Simulation summary

Task: estimate the GGA-PBEsol result for Li3YPt2In2 in R3m, No. 160.
Answer: shear modulus G 26 GPa and Young's modulus of elasticity 70 GPa

Task: estimate the r2SCAN meta-GGA result for Zr5O4N4 in F-43m, No. 216.
Answer: volume 14.7 Å³ per atom

Task: estimate the r2SCAN meta-GGA result for the (211) surface of Be4Se3S in P-43m.
Answer: E_surf 0.91 J/m^2

Q: What does r2SCAN meta-GGA give for Ni26Pt5AuSnGe30B in Pm, No. 6?
A: The ρ_calc is 9.32 g/cc, the energy above the lowest-energy combination of other phases is 42 meV atom⁻¹, the crystal binding energy relative to isolated atoms is 4.61 eV per atom and the electronic density of states at the Fermi level N(EF) is 0.28 per eV per atom.

Task: estimate the r2SCAN+rVV10 result for Mg3SnTe2I4 in R-3m, No. 166.
Answer: calculated band gap 0.93 eV

Task: estimate the r2SCAN+U result for MnV2O7 in Cc (remark: the magnetic order is undecided).
Answer: total magnetic moment per atom 0.00 μB per atom

Q: What does r2SCANh give for Ag16Cd7PdGe8S32 in P1?
A: The E_f is -0.45 eV per atom.

Q: What does r2SCAN meta-GGA give for a (10-12) slab of Zr30BeIn4CBi18 in P31m, No. 157?
A: The E_surf is 1.21 J/m^2.

Q: What does r2SCAN meta-GGA give for Ca3Bi2Sc3S4 in P-3m1, No. 164?
A: The volume is 23.4 Å³ per atom.

Task: estimate the r2SCAN+rVV10 result for Cu16Cd8Sn7MoTe24Se7Br in Cm, No. 8.
Answer: E_f -0.25 eV per atom

Q: What does r2SCAN meta-GGA give for a (100) slab of ZnAl2O4 spinel (remark: may be polar)?
A: The E_surf is 2.29 J/m^2.

Task: estimate the r2SCAN+rVV10 result for ZrSi3S8 in P21.
Answer: shear modulus G 12 GPa and Young's modulus of elasticity 30 GPa

Task: estimate the derived from HSE06, and from the study of doping limits (r2SCAN, against HSE06's band edges) result for Mg2AlGe2P5 in C2221.
Answer: width of the Fermi-level window between the doping limits 0.53 eV

Task: estimate the r2SCAN meta-GGA result for AgInSi2O6 in C2/c.
Answer: volume 11.9 Å³ per atom

Q: What does r2SCAN meta-GGA give for a (10-11) slab of Ta2C in P63/mmc, No. 194?
A: The E_surf is 2.71 J/m^2.

Task: estimate the r2SCAN meta-GGA result for Ca3SnS4 in Pm-3m.
Answer: E_f -1.94 eV per atom

Q: What does r2SCAN+rVV10 give for WTeSe in P63mc, No. 186?
A: The E_f is -0.32 eV per atom.

Q: What does r2SCAN meta-GGA give for Zr2Pd2N in P-3m1, No. 164?
A: The total magnetic moment per atom is 0.00 μB per atom.

Task: estimate the r2SCAN meta-GGA result for UZrC2 in P4/mmm, No. 123.
Answer: ρ_calc 10.27 g/cc, crystal binding energy relative to isolated atoms 7.20 eV per atom and electronic density of states at the Fermi level N(EF) 0.581 per eV per atom

Task: estimate the r2SCAN meta-GGA result for Al4Zr12N9 in P-62m, No. 189.
Answer: calculated band gap 0.00 eV

Task: estimate the GGA-PBEsol result for NiRhAl2 in Fm-3m.
Answer: bulk modulus K 190 GPa

Q: What does the study of a defect (r2SCAN, against HSE06's band edges) give for K on Ba's site in Ba2PdO3 in Immm?
A: The defect formation energy for a midgap Fermi level, minimized over the allowed atomic chemical potentials is 0.21 eV.

Q: What does r2SCAN+rVV10, against HSE06's band edges give for the H interstitial (H_i) in HgBe3Te4 in P-4m2, No. 115?
A: The deepest defect level measured from the nearest band edge is 0.51 eV, the donor ionization energy is 1.09 eV, the defect acceptor level above the valence band edge is 0.51 eV and the formation energy of interstitial H⁺ with the Fermi level at the valence band maximum is 1.33 eV.

Task: estimate the r2SCAN+U, scaled to measurement result for Na7Mg8Au7HfSn3Sb2O28 in P1, No. 1 (ion: Mn2+).
Answer: photoluminescence (PL) emission energy of divalent manganese from r2SCAN with a Hubbard U correction 1.65 eV

Q: What does r2SCAN meta-GGA give for Ni2Cu7Be8Sn in P4/nmm, No. 129?
A: The E_f is -0.14 eV per atom.

Q: What does r2SCAN meta-GGA give for NaCu3Mn4O12 in Im-3?
A: The bulk modulus K is 233 GPa.

Task: estimate the r2SCAN+rVV10 result for Pb incorporated on the Bi sublattice (PbBi) in SrBi2O4 in C2/m, No. 12.
Answer: acceptor-related photoluminescence bandwidth (room temperature) 0.50 eV and HR factor of the defect 17.6

Q: What does r2SCAN+U+rVV10 give for Cu4O4N in P-1, No. 2?
A: The E_f is -0.60 eV per atom.

Task: estimate the r2SCAN+rVV10 result for KLa2GdO4I2 in P4/mmm, No. 123.
Answer: ρ_calc 5.69 g/cc, energy above the lowest-energy combination of other phases 55 meV atom⁻¹ and crystal binding energy relative to isolated atoms 5.88 eV per atom

Task: estimate the the study of doping limits (r2SCAN, against HSE06's band edges) result for GeSi7 in P63mc.
Answer: p-type doping limit relative to the valence band maximum -1.49 eV and n-type doping limit below the CBM -1.21 eV

Task: estimate the r2SCAN+rVV10 result for Mg3Se2S in Immm, No. 71.
Answer: ρ_calc 3.76 g/cc, energy above the lowest-energy combination of other phases 10 meV atom⁻¹ and crystal binding energy relative to isolated atoms 3.86 eV per atom

Q: What does r2SCAN+rVV10 give for CsRhTe2 in R-3m, No. 166?
A: The total magnetic moment per atom is 0.00 μB per atom.